DFT-r2SCAN gives Pd2BiSb [Pbcm] a reflectance at 450 nm of 59 %, a reflectance at 550 nm of 67 %, a reflectance at 633 nm of 74 % and a reflectance at 650 nm of 75 %. DFT-r2SCAN predicts that MgZr2Pt2 [P4/mbm, No. 127] has a reflectance at 450 nm of 49 %, a reflectance at 550 nm of 54 %, a reflectance at 633 nm of 56 % and a reflectance at 650 nm of 55 %. DFT-r2SCAN gives Mo2AlC [R3m] a reflectance at 450 nm of 44 %, a reflectance at 550 nm of 46 %, a reflectance at 633 nm of 55 % and a reflectance at 650 nm of 56 %. DFT-r2SCAN gives Zr3SiO [Cmcm, No. 63] a reflectance at 450 nm of 45 %, a reflectance at 550 nm of 52 %, a reflectance at 633 nm of 51 % and a reflectance at 650 nm of 51 %.